First-principles data

* Mn diffusion along the coincidence interface of Ru(0001) with β-Si3N4(0001), domain-matched at 25:3 surface unit cells, 30° twist, Si3N4 carrying strains of 2.6% and 2.6%: RPBE (remark: the same calculation in r2SCAN missed its lab check; an idealized interface) migration barrier of the Mn_Ru–V_Ru complex in the [2-1-10] direction 2.02 eV, migration barrier of the Mn_Ru–V_Ru complex in the [01-10] direction 2.02 eV, migration energy of the Mn interstitial or interstitialcy along [2-1-10] 2.20 eV, migration energy of the Mn interstitial or interstitialcy along [01-10] 2.20 eV